{"formula": "non-crystalline Si0.92Ca0.08O1.92", "xc": "r²SCAN+rVV10", "remark": "a learned potential made the glass; this method failed its lab check; its conductivities tend to be low", "Allen-Feldman thermal conductivity at 100 K [W m-1 K-1]": 0.485, "Allen-Feldman thermal conductivity at 150 K [W m-1 K-1]": 0.677, "Allen-Feldman thermal conductivity at 200 K [W m-1 K-1]": 0.811, "Allen-Feldman thermal conductivity at 250 K [W m-1 K-1]": 0.908, "Allen-Feldman thermal conductivity at 400 K [W m-1 K-1]": 1.08, "Allen-Feldman thermal conductivity at 500 K [W m-1 K-1]": 1.14}
{"formula": "non-crystalline Si0.63La0.37OxNy (N/(N+O) = 0.3)", "xc": "r²SCAN+rVV10", "remark": "a learned potential made the glass; this method failed its lab check; its conductivities tend to be low", "Allen-Feldman thermal conductivity at 100 K [W m-1 K-1]": 0.344, "Allen-Feldman thermal conductivity at 150 K [W m-1 K-1]": 0.468, "Allen-Feldman thermal conductivity at 200 K [W m-1 K-1]": 0.558, "Allen-Feldman thermal conductivity at 250 K [W m-1 K-1]": 0.623, "Allen-Feldman thermal conductivity at 400 K [W m-1 K-1]": 0.738, "Allen-Feldman thermal conductivity at 500 K [W m-1 K-1]": 0.778}
{"formula": "amorphous Hf85Lu9Sr6 oxynitride with 50% N", "xc": "r²SCAN+rVV10", "remark": "a learned potential made the glass; this method failed its lab check; its conductivities tend to be low", "Allen-Feldman thermal conductivity at 600 K [W m-1 K-1]": 0.926}
{"formula": "amorphous Nb47Ti38Si15 oxide", "xc": "r²SCAN+rVV10", "remark": "a learned potential made the glass; this method failed its lab check; its conductivities tend to be low", "Allen-Feldman thermal conductivity at 600 K [W m-1 K-1]": 1.01}
{"formula": "non-crystalline As22Ge29Te49", "xc": "r²SCAN+rVV10", "remark": "a learned potential made the glass; this method failed its lab check; its conductivities tend to be low", "Allen-Feldman thermal conductivity at 100 K [W m-1 K-1]": 0.132, "Allen-Feldman thermal conductivity at 150 K [W m-1 K-1]": 0.138, "Allen-Feldman thermal conductivity at 200 K [W m-1 K-1]": 0.140, "Allen-Feldman thermal conductivity at 250 K [W m-1 K-1]": 0.141, "Allen-Feldman thermal conductivity at 400 K [W m-1 K-1]": 0.142, "Allen-Feldman thermal conductivity at 500 K [W m-1 K-1]": 0.143}
{"formula": "amorphous Ta58Bi25Zn9Ti8 oxide", "xc": "r²SCAN+rVV10", "remark": "a learned potential made the glass; this method failed its lab check; its conductivities tend to be low", "Allen-Feldman thermal conductivity at 600 K [W m-1 K-1]": 0.721}
{"formula": "non-crystalline Si0.79P0.21O2.105", "xc": "r²SCAN+rVV10", "remark": "a learned potential made the glass; this method failed its lab check; its conductivities tend to be low", "Allen-Feldman thermal conductivity at 100 K [W m-1 K-1]": 0.459, "Allen-Feldman thermal conductivity at 150 K [W m-1 K-1]": 0.638, "Allen-Feldman thermal conductivity at 200 K [W m-1 K-1]": 0.762, "Allen-Feldman thermal conductivity at 250 K [W m-1 K-1]": 0.852, "Allen-Feldman thermal conductivity at 400 K [W m-1 K-1]": 1.01, "Allen-Feldman thermal conductivity at 500 K [W m-1 K-1]": 1.07}
{"formula": "non-crystalline In0.49Ga0.32Mg0.12Zn0.07O1.405", "xc": "r²SCAN+rVV10", "remark": "a learned potential made the glass; this method failed its lab check; its conductivities tend to be low", "Allen-Feldman thermal conductivity at 100 K [W m-1 K-1]": 0.443, "Allen-Feldman thermal conductivity at 150 K [W m-1 K-1]": 0.588, "Allen-Feldman thermal conductivity at 200 K [W m-1 K-1]": 0.688, "Allen-Feldman thermal conductivity at 250 K [W m-1 K-1]": 0.756, "Allen-Feldman thermal conductivity at 400 K [W m-1 K-1]": 0.861, "Allen-Feldman thermal conductivity at 500 K [W m-1 K-1]": 0.891}
{"formula": "amorphous Ge28Se53S19", "xc": "r²SCAN+rVV10", "remark": "a learned potential made the glass; this method failed its lab check; its conductivities tend to be low", "Allen-Feldman thermal conductivity at 600 K [W m-1 K-1]": 0.146}
{"formula": "non-crystalline Ge30Se34Te36", "xc": "r²SCAN+rVV10", "remark": "a learned potential made the glass; this method failed its lab check; its conductivities tend to be low", "Allen-Feldman thermal conductivity at 600 K [W m-1 K-1]": 0.132}
{"formula": "non-crystalline As11Se30Te59", "xc": "r²SCAN+rVV10", "remark": "a learned potential made the glass; this method failed its lab check; its conductivities tend to be low", "Allen-Feldman thermal conductivity at 100 K [W m-1 K-1]": 0.124, "Allen-Feldman thermal conductivity at 150 K [W m-1 K-1]": 0.128, "Allen-Feldman thermal conductivity at 200 K [W m-1 K-1]": 0.129, "Allen-Feldman thermal conductivity at 250 K [W m-1 K-1]": 0.130, "Allen-Feldman thermal conductivity at 400 K [W m-1 K-1]": 0.131, "Allen-Feldman thermal conductivity at 500 K [W m-1 K-1]": 0.131}
{"formula": "amorphous Ge50Sb20S30", "xc": "r²SCAN+rVV10", "remark": "a learned potential made the glass; this method failed its lab check; its conductivities tend to be low", "Allen-Feldman thermal conductivity at 600 K [W m-1 K-1]": 0.224}
{"formula": "non-crystalline Ti0.54Nb0.4Hf0.06O2.2", "xc": "r²SCAN+rVV10", "remark": "a learned potential made the glass; this method failed its lab check; its conductivities tend to be low", "Allen-Feldman thermal conductivity at 600 K [W m-1 K-1]": 1.17}
{"formula": "non-crystalline Hf0.67Zr0.33OxNy (N/(N+O) = 0.14)", "xc": "r²SCAN+rVV10", "remark": "a learned potential made the glass; this method failed its lab check; its conductivities tend to be low", "Allen-Feldman thermal conductivity at 100 K [W m-1 K-1]": 0.417, "Allen-Feldman thermal conductivity at 150 K [W m-1 K-1]": 0.585, "Allen-Feldman thermal conductivity at 200 K [W m-1 K-1]": 0.711, "Allen-Feldman thermal conductivity at 250 K [W m-1 K-1]": 0.802, "Allen-Feldman thermal conductivity at 400 K [W m-1 K-1]": 0.948, "Allen-Feldman thermal conductivity at 500 K [W m-1 K-1]": 0.993}
{"formula": "amorphous Ge11Se66Te23", "xc": "r²SCAN+rVV10", "remark": "a learned potential made the glass; this method failed its lab check; its conductivities tend to be low", "Allen-Feldman thermal conductivity at 100 K [W m-1 K-1]": 0.120, "Allen-Feldman thermal conductivity at 150 K [W m-1 K-1]": 0.124, "Allen-Feldman thermal conductivity at 200 K [W m-1 K-1]": 0.126, "Allen-Feldman thermal conductivity at 250 K [W m-1 K-1]": 0.127, "Allen-Feldman thermal conductivity at 400 K [W m-1 K-1]": 0.128, "Allen-Feldman thermal conductivity at 500 K [W m-1 K-1]": 0.128}
{"formula": "non-crystalline Ti0.65Hf0.25Y0.1O1.95", "xc": "r²SCAN+rVV10", "remark": "a learned potential made the glass; this method failed its lab check; its conductivities tend to be low", "Allen-Feldman thermal conductivity at 600 K [W m-1 K-1]": 1.18}
{"formula": "non-crystalline Hf0.56Si0.26La0.18O1.91", "xc": "r²SCAN+rVV10", "remark": "a learned potential made the glass; this method failed its lab check; its conductivities tend to be low", "Allen-Feldman thermal conductivity at 600 K [W m-1 K-1]": 0.785}
{"formula": "amorphous Si67Ti20Li13 oxide", "xc": "r²SCAN+rVV10", "remark": "a learned potential made the glass; this method failed its lab check; its conductivities tend to be low", "Allen-Feldman thermal conductivity at 600 K [W m-1 K-1]": 1.08}
{"formula": "non-crystalline In0.56W0.17Al0.15Si0.12O1.815", "xc": "r²SCAN+rVV10", "remark": "a learned potential made the glass; this method failed its lab check; its conductivities tend to be low", "Allen-Feldman thermal conductivity at 600 K [W m-1 K-1]": 0.707}
{"formula": "amorphous Si54Na30Zr16 oxide", "xc": "r²SCAN+rVV10", "remark": "a learned potential made the glass; this method failed its lab check; its conductivities tend to be low", "Allen-Feldman thermal conductivity at 600 K [W m-1 K-1]": 0.815}
{"formula": "non-crystalline As12Se88", "xc": "r²SCAN+rVV10", "remark": "a learned potential made the glass; this method failed its lab check; its conductivities tend to be low", "Allen-Feldman thermal conductivity at 600 K [W m-1 K-1]": 0.139}
{"formula": "non-crystalline Hf0.74Si0.18Mg0.08O1.92", "xc": "r²SCAN+rVV10", "remark": "a learned potential made the glass; this method failed its lab check; its conductivities tend to be low", "Allen-Feldman thermal conductivity at 100 K [W m-1 K-1]": 0.366, "Allen-Feldman thermal conductivity at 150 K [W m-1 K-1]": 0.503, "Allen-Feldman thermal conductivity at 200 K [W m-1 K-1]": 0.606, "Allen-Feldman thermal conductivity at 250 K [W m-1 K-1]": 0.682, "Allen-Feldman thermal conductivity at 400 K [W m-1 K-1]": 0.806, "Allen-Feldman thermal conductivity at 500 K [W m-1 K-1]": 0.845}
{"formula": "non-crystalline La0.66Si0.19Zr0.15O1.67", "xc": "r²SCAN+rVV10", "remark": "a learned potential made the glass; this method failed its lab check; its conductivities tend to be low", "Allen-Feldman thermal conductivity at 600 K [W m-1 K-1]": 0.767}
{"formula": "non-crystalline Ge29Sb18Se53", "xc": "r²SCAN+rVV10", "remark": "a learned potential made the glass; this method failed its lab check; its conductivities tend to be low", "Allen-Feldman thermal conductivity at 600 K [W m-1 K-1]": 0.165}
{"formula": "amorphous B78H12Si10 at 2.146 g/cm³", "xc": "r²SCAN+rVV10", "remark": "a learned potential made the glass; this method failed its lab check; its conductivities tend to be low", "Allen-Feldman thermal conductivity at 100 K [W m-1 K-1]": 0.376, "Allen-Feldman thermal conductivity at 150 K [W m-1 K-1]": 0.591, "Allen-Feldman thermal conductivity at 200 K [W m-1 K-1]": 0.757, "Allen-Feldman thermal conductivity at 250 K [W m-1 K-1]": 0.881, "Allen-Feldman thermal conductivity at 400 K [W m-1 K-1]": 1.09, "Allen-Feldman thermal conductivity at 500 K [W m-1 K-1]": 1.17}
{"formula": "amorphous Al61Mg17B14Si8 oxide", "xc": "r²SCAN+rVV10", "remark": "a learned potential made the glass; this method failed its lab check; its conductivities tend to be low", "Allen-Feldman thermal conductivity at 600 K [W m-1 K-1]": 1.49}
{"formula": "non-crystalline Sn0.45In0.42Zn0.13O1.66", "xc": "r²SCAN+rVV10", "remark": "a learned potential made the glass; this method failed its lab check; its conductivities tend to be low", "Allen-Feldman thermal conductivity at 100 K [W m-1 K-1]": 0.463, "Allen-Feldman thermal conductivity at 150 K [W m-1 K-1]": 0.609, "Allen-Feldman thermal conductivity at 200 K [W m-1 K-1]": 0.709, "Allen-Feldman thermal conductivity at 250 K [W m-1 K-1]": 0.778, "Allen-Feldman thermal conductivity at 400 K [W m-1 K-1]": 0.882, "Allen-Feldman thermal conductivity at 500 K [W m-1 K-1]": 0.913}
{"formula": "non-crystalline Ba0.34Ti0.07Te0.59O1.66", "xc": "r²SCAN+rVV10", "remark": "a learned potential made the glass; this method failed its lab check; its conductivities tend to be low", "Allen-Feldman thermal conductivity at 100 K [W m-1 K-1]": 0.270, "Allen-Feldman thermal conductivity at 150 K [W m-1 K-1]": 0.322, "Allen-Feldman thermal conductivity at 200 K [W m-1 K-1]": 0.356, "Allen-Feldman thermal conductivity at 250 K [W m-1 K-1]": 0.380, "Allen-Feldman thermal conductivity at 400 K [W m-1 K-1]": 0.420, "Allen-Feldman thermal conductivity at 500 K [W m-1 K-1]": 0.432}
{"formula": "non-crystalline C-H (40 at.% H, balance C, 1.812 g/cc)", "xc": "r²SCAN+rVV10", "remark": "a learned potential made the glass; this method failed its lab check; its conductivities tend to be low", "Allen-Feldman thermal conductivity at 600 K [W m-1 K-1]": 1.40}
{"formula": "non-crystalline Hf0.74Si0.26OxNy (N/(N+O) = 0.11)", "xc": "r²SCAN+rVV10", "remark": "a learned potential made the glass; this method failed its lab check; its conductivities tend to be low", "Allen-Feldman thermal conductivity at 100 K [W m-1 K-1]": 0.342, "Allen-Feldman thermal conductivity at 150 K [W m-1 K-1]": 0.464, "Allen-Feldman thermal conductivity at 200 K [W m-1 K-1]": 0.559, "Allen-Feldman thermal conductivity at 250 K [W m-1 K-1]": 0.630, "Allen-Feldman thermal conductivity at 400 K [W m-1 K-1]": 0.752, "Allen-Feldman thermal conductivity at 500 K [W m-1 K-1]": 0.792}
{"formula": "non-crystalline As12Ge8S80", "xc": "r²SCAN+rVV10", "remark": "a learned potential made the glass; this method failed its lab check; its conductivities tend to be low", "Allen-Feldman thermal conductivity at 600 K [W m-1 K-1]": 0.161}
{"formula": "amorphous Si77N18B5 at 2.387 g/cm³", "xc": "r²SCAN+rVV10", "remark": "a learned potential made the glass; this method failed its lab check; its conductivities tend to be low", "Allen-Feldman thermal conductivity at 100 K [W m-1 K-1]": 0.435, "Allen-Feldman thermal conductivity at 150 K [W m-1 K-1]": 0.591, "Allen-Feldman thermal conductivity at 200 K [W m-1 K-1]": 0.684, "Allen-Feldman thermal conductivity at 250 K [W m-1 K-1]": 0.740, "Allen-Feldman thermal conductivity at 400 K [W m-1 K-1]": 0.815, "Allen-Feldman thermal conductivity at 500 K [W m-1 K-1]": 0.836}